r2SCAN predicts that SrAuAs (space group I41md, No. 109) has a cell volume per atom of 25.1 Å³ per atom.
CAM-B3LYP+SOC predicts that ScInW2O8 (space group P-3m1) has a bulk elastic modulus of 30 GPa.
HSE06+D3(BJ) gives a neutral vacancy on the platinum sublattice (site 1 of 3) in Pt3SnSeS7 (space group Cm, No. 8) (24-atom cell, from the pure elements) (remark: doubtful: it includes the strain energy of another functional's geometry) an E_form of 4.14 eV.
SevenNet-0 (machine-learned potential) gives the (10-10) surface of ScAg2InO4 (space group P-3m1) (11.2 Å film) a γ_surf of 0.61 J m⁻².
PBEsol predicts that a neutral vacancy on the potassium sublattice in K2CuP (space group Cmcm, No. 63) (32-atom cell, from the pure elements) has an E_form of 1.08 eV.
r2SCAN predicts that Cd substituting for Sn in Ti5Sn3 (space group P63/mcm) (1 in 12) has a cell length a of 8.034 angstrom, a unit cell dimension c of 5.421 angstrom, a mean distance between the dopant and its 11 nearest neighbours of 2.913 angstrom and a relative change in volume per atom of -0.225 %.
r2SCAN predicts that PdNiGe (space group P31m, No. 157) has a cell length a of 6.223 angstrom and a unit cell dimension c of 3.588 angstrom.
PBEsol predicts that ScNi9Ge2 (space group P4/mmm, No. 123) has an electronic density of states near the Fermi level (within about 0.4 eV) of 0.797 states/eV per atom.
HSE06 gives the (110) surface of MnPd4 (space group I4/m) (4.3 Å film) (remark: not the ground state) a calculated VBM–CBM gap of 0.00 eV.
PBEsol predicts that a rhenium-on-aluminum substitution in L12 titanium trialuminide (1 in 24) has a ΔE_sub of -0.36 eV.
HSE06 predicts that the (11-20) surface of MnRh3Ga2 (space group P-3m1) (8.5 Å film) has a calculated VBM–CBM gap of 0.00 eV.
PBEsol predicts that an arsenic-on-sulfur substitution (site 2 of 3) in Cu2ZnSnS3Se (space group P1, No. 1) (1 in 12) has a calculated occupied-unoccupied gap of 0.000 eV.